Simulation summary

1. Ru at an Ta site in a-Ta₅₀N₃₂O₁₈, arithmetic mean over sites: RPBE on r²SCAN geometries (remark: not checked against measurements; a learned potential made the glass; some hops differ from the host atom's; sites were chosen for an easy hop of the host's atom) Eb(solute–V_Ta), neighbouring pair, positive for attraction -0.47 eV
2. Ge at an Ta site in a-TaC, arithmetic mean over sites: PBEsol on r²SCAN geometries (remark: not checked against measurements; a learned potential made the glass; some hops differ from the host atom's; only 2 sites gave a value; sites were chosen for an easy hop of the host's atom) Eb(solute–V_Ta), neighbouring pair, positive for attraction 0.20 eV, Q − Q_self for the vacancy hop, with Ta as the self-diffusing atom (barrier difference less binding) -1.64 eV